DFT results

InGaZnO4 (P2/m), Hf on In's site next to a vacancy of O, with its cations ordered, on the In site with 6 O neighbours at a mean 2.19 Å and the O site with 1 Ga + 3 In neighbours at a mean 2.15 Å, net spin 1 μB at charge +2 and 0 μB at charge +1, in a metastable form at charge +1 / HISS + one-dimensional multiphonon theory with HSE06 coupling (remark: one charge is never the lowest (negative U); the pair isn't bound at some charges; near or past the s-wave limit, so it only shows fast capture; such values missed their lab check badly, and real capture can be far faster) / direct non-radiative multiphonon capture cross-section for electrons at 300 K, defect initially in charge state +2 7.1e-12 cm²